Calculated properties

crystal, case, method, remark, result
pristine Mo(110), "reaction Mo(CO)6 → Mo(CO)5* + CO* at a full inhibitor layer of pyridine (bound by pyridine → C5H4N* + ½ H2; 4.6 per nm²), less one molecule per cell,, surface cell area 1.54 nm²", r2SCAN+rVV10, -, "transition-state Mo-C distance of the reacting pairs, shorter of the two 2.04 Å; longer forming-or-breaking Mo-C distance at the TS 2.78 Å; d(Mo–Mo) of the reacting atoms at the TS 2.88 Å"
fluorinated wurtzite ZnO(101̄0) with 11.9 F/nm², "ligand transfer F* + SOCl2 → Cl* + SOFCl, which hands Cl to a top Zn atom (originally bonded to 4 F and 1 O), 1.34 nm² supercell", r2SCAN+rVV10, "this method missed its lab check on barriers; the product has a lower form; the surface is metastable, as it has a lower form", overall barrier including desorption (largest rise from any state to a later one) 0.84 eV
(2×2)-O_fcc/Ir(111) at θ_O = 0.25, "reacted SiCl4 (split into Cl3Si (on Ir and O) and Cl (on Ir)), surface coverage 0.98 nm⁻²", r2SCAN on r2SCAN+rVV10 geometries, other products may be lower, electron work function (EWF) with adsorbate 5.61 eV
aqueous ([As(HPO₄)(OH)₄]⁻ + 2 H⁺)/([As(HPO₄)(OH)₂]⁻ + 2 H₂O) half-cell (n = 2), "ligand, in any protonation state: phosphate", r2SCAN-D4/SMD//B3LYP-D4 with 12 explicit outer waters, the method's mean absolute error on like measurements is 0.30 V, standard half-cell reduction potential versus SHE 0.54 V
gaseous Y(MeCp)2, name: bis(methylcyclopentadienyl)yttrium, ωB97X-D3(BJ), -, minimum center–ligand bond length r(Y–C) 2.607 Å; center-to-ligand d_max(Y–C) 2.626 Å; MeCp-Y-MeCp angle 138 degrees
gaseous MoCpF2, name: (cyclopentadienyl)difluoromolybdenum, ωB97M-V//ωB97X-D3(BJ), a ground state's spin is unsure, electronic energy of the doublet relative to the quartet -0.04 eV
clean Ni(111) surface after uptake of 19.2 S atoms/nm², 0.62 nm² supercell, r2SCAN+rVV10, "a rebuilt layer, which a real surface needn't reach; from a provisional projection; its electronic state is in doubt", "initial (pre-modification) average ICOHP of the surviving Ni–Ni back bonds of a lifted surface Ni that gains 3 S from the added atoms -1.15 eV; average back-bond ICOHP after modification (intact bonds to Ni only, lifted surface Ni coordinated to 3 added S) -0.64 eV"
amorphous In-Ga-Zn oxide (In:Ga:Zn = 1:4:1), "O atom (bonded to 2 In and 1 Ga; 4.00 Å from the defect) at an O vacancy (charge +2; the missing O was bonded to 1 In and 2 Ga; nearest metals In at 2.2 Å, Ga at 2.7 Å, Ga at 2.8 Å, In at 3.3 Å and Ga at 3.5 Å)", r2SCAN, such values missed their lab check; a learned potential made the glass, electric quadrupole coupling constant C_Q of the O-17 nucleus 4.47 MHz; quadrupolar asymmetry parameter ηQ 0.75
rupture of the Si–N linkage of Si(NHSiH₃)(NH₂)₂–NH₂ (a molecular model of silicon nitride) on reaction with the F⁻ ion in water, "associative pathway, 3 additional explicit waters, etchant concentration 1 mol/L", r2SCAN-D4/SMD//B3LYP-D4, this method missed its lab check; the change with temperature is unreliable; ωB97M-V's Si-N barriers are far below those from measured etch rates, log10 of the Eyring rate constant per bond (s⁻¹) at 80 °C and 1 M etchant 1.8
fragmentation of a free P(CF₃) molecule into CF₃⁺ + P⁻ by inelastic electron scattering, -, ωB97M-V//ωB97X-D3(BJ), not checked against measurements, thermochemical threshold Eth(0 K) 10.86 eV
"aqueous conversion of [Co(C2H3N4)(H2O)5]⁺ (octahedral, quartet, ligand bound by 1 ring N) to [Co(C2H4N4)(OH)(H2O)3]⁺ (square pyramidal, quartet, ligand bound by 1 ring N, protonated at ring N)", "balanced by liquid water; ligand, in any protonation state: 3-amino-1,2,4-triazole", r2SCAN-D4/SMD//B3LYP-D4 with no outer waters, not checked against measurements, standard Gibbs free energy change at 25 °C 2.9 kJ/mol
one Mn atom on free-standing monolayer 1T-SnS2 with one S vacancy in the upper face, -, r2SCAN+rVV10, "not checked against measurements; a trap on the path costs more to leave; from below, a trap on the path costs more to leave; assumes that the spin changes freely", "activation energy for passing through the sheet from above, starting from the landing site 0.89 eV; through-layer migration barrier for an atom landing on the lower face, relative to its landing site 1.58 eV"
the reaction CH3C(C)CH3* → CH3C(C)CH2* + H* on Ru(10-11), -, harmonic transition-state theory on r2SCAN+rVV10//rev-vdW-DF2, the same calculation in rev-vdW-DF2 missed its lab check on barriers, "200 °C forward rate constant, log10(k/s⁻¹) 11.0; 300 °C forward rate constant, log10(k/s⁻¹) 11.2; 400 °C forward rate constant, log10(k/s⁻¹) 11.4; log10 of the reverse rate constant in s⁻¹ at 300 °C, per site at unit coverages 4.9"
*Al(C₂H₅)F₂ → *Al(C₂H₅)F + *F on Al₃Ta(110) (Al-terminated), -, RPBE//rev-vdW-DF2, this method puts whole depositions too far uphill, reaction energy at infinite separation of the adsorbed species 0.65 eV
"aqueous reaction Si(NHSiH₃)₃-NH₂ + OH⁻ (Si–N scission, SiN_x cluster model)", "associative pathway, 3 additional explicit waters, etchant concentration 1 mol/L", PBE0-D3(BJ)/SMD//B3LYP-D4, "this method missed its lab check; in ωB97M-V/SMD it lies below a neighboring minimum, so is no barrier from that side", ΔG(isolated reactants → TS3) at 25 °C with Si-N bond breaking and H transfer in TS3 14.0 kJ/mol
sinoite (N₂OSi₂), "silicon monovacancy paired with a fluorine atom occupying an oxygen lattice site, charge -2, spin 1/2, about C1 symmetry, nucleus: Si with 1 O at 1.63 Å and 3 N at 1.68 to 1.76 Å, 1.68 Å from the atom with the most spin, mean of 2 alike", PBEsol on HSE06 geometries, the isotropic part lacks core polarization, A_iso(²⁹Si) 23.4 MHz; ²⁹Si anisotropic hyperfine parameter b (with A∥ = a + 2b) -2.07 MHz